Ni3Au8 in C2/m by SevenNet-0 (machine-learned potential) => shear modulus (Hill average) 12.19 GPa, Young's modulus (Hill average) 35.52 GPa, Poisson's ratio (Hill average) 0.457, longitudinal speed of sound in a polycrystal 3.094 km/s, transverse speed of sound in a polycrystal 0.868 km/s, elastic Debye temperature 116.1 K
Hg6S5Te in #146 by Stillinger-Weber (force field) => shear modulus (Hill average) 21.97 GPa, Young's modulus (Hill average) 59.08 GPa, elastic constant C11 94.42 GPa, elastic constant C12 50.10 GPa, elastic constant C13 45.41 GPa, elastic constant C33 98.70 GPa
Ca2YTe3 in #164 by MACE-MPA-0 (machine-learned potential) => shear modulus (Hill average) 25.13 GPa, Young's modulus (Hill average) 62.62 GPa, elastic constant C11 72.22 GPa, elastic constant C12 21.30 GPa, elastic constant C13 29.45 GPa, elastic constant C33 65.14 GPa
CoNiAg2 in #187 by MACE-MPA-0 (machine-learned potential) => shear modulus (Hill average) 45.68 GPa, Young's modulus (Hill average) 122.2 GPa, elastic constant C11 218.1 GPa, elastic constant C12 125.0 GPa, elastic constant C13 65.57 GPa, elastic constant C33 194.0 GPa
CoRh3Sb4P4 in #1 by MACE-MPA-0 (machine-learned potential) => shear modulus (Hill average) 59.85 GPa, Young's modulus (Hill average) 154.3 GPa, Poisson's ratio (Hill average) 0.289, longitudinal speed of sound in a polycrystal 5.220 km/s, transverse speed of sound in a polycrystal 2.841 km/s, elastic Debye temperature 358.3 K
delta-Pd2Al3 by PET-OMat-S (machine-learned potential) => shear modulus (Hill average) 61.75 GPa, Young's modulus (Hill average) 159.2 GPa, elastic constant C11 200.7 GPa, elastic constant C12 87.95 GPa, elastic constant C13 77.48 GPa, elastic constant C33 245.0 GPa
strontium hexaboride in #221 by r2SCAN+D3(BJ) => shear modulus (Hill average) 122.2 GPa, Young's modulus (Hill average) 290.7 GPa, elastic constant C11 442.1 GPa, elastic constant C12 12.86 GPa, elastic constant C44 82.31 GPa, Poisson's ratio (Hill average) 0.189
Rb2CaBr2I2 in #139, with the lattice vectors of Rb2CaCl2I2 by r²SCAN => shear modulus (Hill average) 8.72 GPa, Young's modulus (Hill average) 23.33 GPa, elastic constant C11 62.16 GPa, elastic constant C12 13.60 GPa, elastic constant C13 9.11 GPa